Calculations on vaesite (nickel disulfide) with r2SCAN yield a density of states within about 0.4 eV of the Fermi level of 0.695 states/eV per atom. Calculations on S at the N position (SN) in rocksalt hafnium mononitride in No. 225 (1 out of 16) with PBEsol yield a density of states within about 0.4 eV of the Fermi level of 0.298 states/eV per atom.